First-principles data

CrV$_2$O$_5$ (chromium vanadium oxide) (Cmc2$_1$) / r2SCAN+U / largest atom-resolved magnetic moment: 2.40 μB / volume magnetization μ$_{0M}$: 0.79 T / energy of the lowest non-ferromagnetic order relative to the ferromagnetic state: 14.4 meV per magnetic atom
Ni$_2$Mn$_3$O$_8$ (nickel manganese oxide) (C2/m) / r2SCAN+U / largest atom-resolved magnetic moment: 2.59 μB / volume magnetization μ$_{0M}$: 0.45 T / energy of the lowest non-ferromagnetic order relative to the ferromagnetic state: -53 meV per magnetic atom